DFT results

| Compound | Symmetry | System | Functional | Remark | Principal ²⁷Al hyperfine value (smallest in size) [MHz] | Principal ²⁷Al hyperfine value (middle in size) [MHz] | Principal ²⁷Al hyperfine value (largest in size) [MHz] |
|---|---|---|---|---|---|---|---|
| wurtzite aluminium nitride | P63mc, #186 | magnesium–gallium complex (MgAl–GaAl), charge 0, spin 1/2, about Cs symmetry, nucleus: Al with 4 N at 1.87 to 1.90 Å, 1.9 Å from the atom with the most spin, mean of 2 alike | DFT-HSE06 | the isotropic part lacks core polarization | -23.9 | -26.5 | -27.5 |